layered hexagonal Al₀.₆₇Sc₀.₃₃N (layers constrained to be planar) co-doped with 2.08% Ti on the cation sublattice and 2.08% C on the anion sublattice, zero pressure, one Al₃₁Sc₁₆TiCN₄₇ SQS
functional: HSE06 on r2SCAN+rVV10 geometries
remark: not checked against measurements
valence band offset relative to the wurtzite phase (anion-aligned): 0.95 eV
shift of the conduction band minimum from its wurtzite-phase value, referenced to the anions: -0.62 eV

cubic rocksalt (B1) AlN with 50% scandium substitution on the cation sublattice, zero pressure, one Al₂₄Sc₂₄N₄₈ SQS
functional: HSE06 on r2SCAN+rVV10 geometries
remark: not checked against measurements
valence band offset relative to the wurtzite phase (anion-aligned): 0.76 eV
shift of the conduction band minimum from its wurtzite-phase value, referenced to the anions: -0.84 eV

nitrogen-deficient layered hexagonal Al₀.₇₅Sc₀.₂₅N (no buckling allowed) with Ca at a cation fraction of 6.25% compensated by vacancies at 2.08% of the nitrogen positions, zero pressure, one Al₃₃Sc₁₂Ca₃N₄₇ SQS
functional: HSE06 on r2SCAN+rVV10 geometries
remark: not checked against measurements
valence band offset relative to the wurtzite phase (anion-aligned): 0.83 eV
shift of the conduction band minimum from its wurtzite-phase value, referenced to the anions: 0.01 eV

layered hexagonal AlN (layers constrained to be planar) co-doped with 4.17% Ca on the cation sublattice and 4.17% O on the anion sublattice, zero pressure, one Al₄₆Ca₂N₄₆O₂ SQS
functional: HSE06 on r2SCAN+rVV10 geometries
remark: not checked against measurements
valence band offset relative to the wurtzite phase (anion-aligned): 0.97 eV
shift of the conduction band minimum from its wurtzite-phase value, referenced to the anions: 0.29 eV

ZnO in the flat-layer P6_3/mmc-type hexagonal structure (planarity imposed), 25% of cation sites occupied by Mg, zero pressure, one Zn₃₆Mg₁₂O₄₈ SQS
functional: HSE06 on r2SCAN+rVV10 geometries
remark: not checked against measurements
valence band offset relative to the wurtzite phase (anion-aligned): 0.20 eV
shift of the conduction band minimum from its wurtzite-phase value, referenced to the anions: 0.10 eV

zinc-blende phase of Al₀.₇₅Sc₀.₂₅N in which beryllium substitution for 18.8% of the cations is compensated by vacancies on 6.25% of the nitrogen sublattice, zero pressure, one Al₂₇Sc₁₂Be₉N₄₅ SQS
functional: HSE06 on r2SCAN+rVV10 geometries
remark: not checked against measurements
valence band offset relative to the wurtzite phase (anion-aligned): -0.12 eV
shift of the conduction band minimum from its wurtzite-phase value, referenced to the anions: -0.80 eV

AlN:Mg,Zr (25 and 25 cat%, respectively), layered hexagonal structure with the layers fixed flat, zero pressure, one Al₂₄Mg₁₂Zr₁₂N₄₈ SQS
functional: HSE06 on r2SCAN+rVV10 geometries
remark: not checked against measurements
valence band offset relative to the wurtzite phase (anion-aligned): 0.32 eV
shift of the conduction band minimum from its wurtzite-phase value, referenced to the anions: -0.54 eV

cubic rocksalt (B1) GaN with 25% erbium substitution on the cation sublattice, zero pressure, one Ga₃₆Er₁₂N₄₈ SQS
functional: HSE06 on r2SCAN+rVV10 geometries
remark: not checked against measurements; 4f levels left out
valence band offset relative to the wurtzite phase (anion-aligned): 0.52 eV
shift of the conduction band minimum from its wurtzite-phase value, referenced to the anions: 0.13 eV

B3-type Al₀.₈₃Sc₀.₁₇N with Gd at 8.33% cation-site occupancy, zero pressure, one Al₃₆Sc₈Gd₄N₄₈ SQS
functional: HSE06 on r2SCAN+rVV10 geometries
remark: not checked against measurements; 4f levels left out
valence band offset relative to the wurtzite phase (anion-aligned): -0.07 eV
shift of the conduction band minimum from its wurtzite-phase value, referenced to the anions: -0.57 eV

GaN:Zn,Nb (4.17 and 2.08 cat%, respectively), layered hexagonal structure with the layers fixed flat, zero pressure, one Ga₄₅Zn₂NbN₄₈ SQS
functional: HSE06 on r2SCAN+rVV10 geometries
remark: not checked against measurements
valence band offset relative to the wurtzite phase (anion-aligned): 0.36 eV
shift of the conduction band minimum from its wurtzite-phase value, referenced to the anions: -0.01 eV

Al₀.₈₃Sc₀.₁₇N in the flat-layer P6_3/mmc-type hexagonal structure (planarity imposed), 8.33% of cation sites occupied by Lu, zero pressure, one Al₃₆Sc₈Lu₄N₄₈ SQS
functional: HSE06 on r2SCAN+rVV10 geometries
remark: not checked against measurements
valence band offset relative to the wurtzite phase (anion-aligned): 1.36 eV
shift of the conduction band minimum from its wurtzite-phase value, referenced to the anions: -0.44 eV

GaN:Mg,Hf (8.33 and 8.33 cat%, respectively), layered hexagonal structure with the layers fixed flat, zero pressure, one Ga₄₀Mg₄Hf₄N₄₈ SQS
functional: HSE06 on r2SCAN+rVV10 geometries
remark: not checked against measurements
valence band offset relative to the wurtzite phase (anion-aligned): 0.54 eV
shift of the conduction band minimum from its wurtzite-phase value, referenced to the anions: -0.01 eV

layered hexagonal Ga₀.₇₅Sc₀.₂₅N held planar, containing substitutional oxygen on 12.5% of anion sites compensated by vacancies on 4.17% of cation sites, zero pressure, one Ga₃₄Sc₁₂N₄₂O₆ SQS
functional: HSE06 on r2SCAN+rVV10 geometries
remark: not checked against measurements
valence band offset relative to the wurtzite phase (anion-aligned): 0.39 eV
shift of the conduction band minimum from its wurtzite-phase value, referenced to the anions: -0.02 eV

rock salt AlN with Mg on 4.17% of the cation sites and O on 4.17% of the anion sites, stress-free, one quasi-random Al46Mg2N46O2 cell
functional: HSE06 on r2SCAN+rVV10 geometries
remark: not checked against measurements
valence band offset relative to the wurtzite phase (anion-aligned): 0.77 eV
shift of the conduction band minimum from its wurtzite-phase value, referenced to the anions: 1.42 eV

layered hexagonal GaN (layers constrained to be planar) co-doped with 2.08% Zn on the cation sublattice and 2.08% O on the anion sublattice, zero pressure, one Ga₄₇ZnN₄₇O SQS
functional: HSE06 on r2SCAN+rVV10 geometries
remark: not checked against measurements
valence band offset relative to the wurtzite phase (anion-aligned): 0.46 eV
shift of the conduction band minimum from its wurtzite-phase value, referenced to the anions: -0.01 eV

B3-type Zn₀.₆₇Mg₀.₃₃O with Be at 8.33% cation-site occupancy, zero pressure, one Zn₂₈Mg₁₆Be₄O₄₈ SQS
functional: HSE06 on r2SCAN+rVV10 geometries
remark: not checked against measurements
valence band offset relative to the wurtzite phase (anion-aligned): -0.04 eV
shift of the conduction band minimum from its wurtzite-phase value, referenced to the anions: -0.10 eV